r2SCAN predicts that Ga₃AlMg₁₀Ca₂ in C2, No. 5 has a V/N of 23.2 Å3/atom.